We ran DD-PBE0 on HSE06 geometries on calcium on the aluminum site complexed with zirconium on the aluminum site (Ca_Al–Zr_Al) in sapphire (alumina) (charge +1, spin 1/2, about C1 symmetry, nucleus: Al with 6 O at 1.80 to 2.01 Å, 1.97 Å from the atom with the most spin) (remark: the isotropic part lacks core polarization) and found that its isotropic ²⁷Al HFCC is -16.9 MHz and its b(²⁷Al) = (A∥ − A_iso)/2 is -0.54 MHz. We ran PBEsol on HSE06 geometries on palladium on the aluminum site (Pd_Al) in wurtzite aluminum nitride (P6_3mc, hexagonal) (charge -2, spin 1/2, about Cs symmetry, nucleus: Al with 4 N at 1.82 to 1.91 Å, 3.11 Å from the atom with the most spin, mean of 2 alike) (remark: the isotropic part lacks core polarization) and found that its isotropic ²⁷Al HFCC is 4.23 MHz and its b(²⁷Al) = (A∥ − A_iso)/2 is -0.70 MHz.